Calculated properties

Within r²SCAN+rVV10, Pm-3m AuZn(100) on Pnna GeAsSe(001) is found to have a shortest distance across of 2.44 Å and an interface dipole of -0.251 eV.